First-principles data

We ran DFT-r2SCAN on W8Mo [I4/mmm] and found that its G is 157 GPa, its modulus of elasticity is 405 GPa, its Poisson coefficient is 0.29, its D_calc is 18.2 g cm⁻³, its bulk modulus B is 315 GPa and its elastic anisotropy index Aᵁ is 0.04.